Computed values

trigonal MgO<sub>3</sub>Zn<sub>2</sub> in P3m1 ((10-10) in-plane biaxial strain of -1.5%) was studied in PET-OMat-S+D3(BJ) (machine-learned potential), where its average volume per atom equals 12 Å³ per atom.
monoclinic Bi<sub>3</sub>N<sub>8</sub>V<sub>3</sub> in Pm (ε_[100] = -2.4%, uniaxial) was studied in DFT-PBE, where its average volume per atom equals 17 Å³ per atom.